{"compound": "the gas-phase dissociative ionization e⁻ + YCl2(NEtMe) → YCl(NEtMe) + Cl⁺ + 2 e⁻", "method": "PBE0-D3(BJ)//ωB97X-D3(BJ)", "remark": "not checked against measurements", "thermochemical onset at 0 K [eV]": 18.27}
{"compound": "WSi₂", "space_group": "I4/mmm", "system": "freestanding nanowire (growth direction [100], diameter 0.57 nm), 6 atoms per repeat, as W2Si4", "method": "RPBE on rescaled r2SCAN geometries", "remark": "this method missed its lab check on elements' work functions; partly reconstructed from the ideal cut", "work function [eV]": 4.18}